First-principles data

Compound & System & Functional & Remark & Chain tilt angle from the surface normal [degrees] \\
\hline
bare Co(0001) & ordered monolayer of the carboxylic acid C12H24O3 (R-COOH → RCOO* + ½ H2, R = 11-hydroxyundecyl), 4.76 molecules per nm², 1 per cell & rev-vdW-DF2 & this kind of calculation missed its lab check; such tilts were far too large & 34 \\